Calculated properties

Q: What does SevenNet-l3i5 (machine-learned potential) give for Ti5Co6Nb (space group Cmmm, orthorhombic)?
A: The E_f is -0.37 eV atom⁻¹.

Q: What does MACE-MPA-0 (machine-learned potential) give for CdPbSe2 (space group P4/mmm, tetragonal) (remark: without LO-TO splitting)?
A: The top zone-centre optical mode is 128 cm⁻¹.